Computed values

With PET-OMat-S (machine-learned potential), we obtain for Ni₂ScSi in #194 a bulk modulus of 138 GPa. Calculations on BiNbBaO₆ in #149 with PET-MAD-S 1.6+D3(BJ) (machine-learned potential) yield a bulk modulus of 85 GPa. Calculations on ordered Sn₀.₅Ge₀.₂₅Si₀.₂₅ in #156 with PET-MAD-S 1.6 (machine-learned potential) yield a bulk modulus of 53 GPa. Calculations on Ru2NiGa in P4/mmm with HSE yield a bulk modulus of 259 GPa. With GGA-PBEsol, we obtain for Zn₃AuCa₂ in #8 a bulk modulus of 59 GPa. Calculations on ZnPt₃V₂ in #123 with DFT-LDA yield a bulk modulus of 265 GPa. With GGA-PBEsol, we obtain for Rh₅Ni in #187 a bulk modulus of 276 GPa. Calculations on Pd₂W in #71 with PET-MAD-S 1.6 (machine-learned potential) yield a bulk modulus of 229 GPa. With GGA-PBEsol, we obtain for Hf6AuSn in Pm-3 a bulk modulus of 129 GPa. With HSE, we obtain for AuIn2SnBi in P3m1 a bulk modulus of 53 GPa. With PET-OMat-S (machine-learned potential), we obtain for ZrTiAl6 in P-6m2 a bulk modulus of 97 GPa. Calculations on ZnHg₂Cd₂Te₅ in #44 with GGA-PBEsol yield a bulk modulus of 43 GPa. Calculations on Zn3S2Te in Imm2 with Stillinger-Weber (force field) yield a bulk modulus of 88 GPa. With HSE, we obtain for Al₂ZnW in #119 a bulk modulus of 158 GPa. Calculations on TiPtNi2 in P4/mmm with PET-OMat-S (machine-learned potential) yield a bulk modulus of 215 GPa. With PET-MAD-S 1.6 (machine-learned potential), we obtain for SnZn₂Mg₃ in #123 a bulk modulus of 48 GPa. With HSE, we obtain for InGa2Sn in Fm-3m a bulk modulus of 49 GPa. With GGA-PBEsol, we obtain for HfYB₄ in #191 a bulk modulus of 212 GPa. Calculations on MgSrSi₄ in #191 with HSE yield a bulk modulus of 56 GPa. Calculations on MgLi2SnSe3Te in Cm with GGA-PBEsol yield a bulk modulus of 32 GPa. With GGA-PBEsol, we obtain for Mg₂CaS₃ in #71 a bulk modulus of 71 GPa. Calculations on chalcopyrite CuGaSe2 in I-42d (at 2 GPa) with r²SCAN yield a bulk modulus of 79 GPa. As measured, CuGaSe2 (chalcopyrite, I-42d) at ambient pressure has a bulk modulus of 71 GPa. With GGA-PBEsol, we obtain for SrNi2P2 in I4/mmm a bulk modulus of 65 GPa. With PET-OMAD-S (machine-learned potential), we obtain for BiScO3 in R3c a bulk modulus of 104 GPa. With GGA-PBEsol, we obtain for Ti₃C₂Ta in #194 a bulk modulus of 191 GPa. Calculations on HfIn₂MgO₆ in #146 with GGA-PBEsol yield a bulk modulus of 159 GPa. Calculations on PbB₂Se₃S in #5 with GGA-PBEsol yield a bulk modulus of 47 GPa. Calculations on SiGe₄C in #156 with DFT-LDA yield a bulk modulus of 96 GPa. Calculations on PdSrSi in #194 with GGA-PBEsol yield a bulk modulus of 72 GPa. With GGA-PBEsol, we obtain for Sc₂SiS in #166 a bulk modulus of 90 GPa. With PET-MAD-S 1.6 (machine-learned potential), we obtain for SrYF5 in P-1 a bulk modulus of 52 GPa. With SevenNet-l3i5 (machine-learned potential), we obtain for Hf2MoCN2 in Imm2 a bulk modulus of 255 GPa.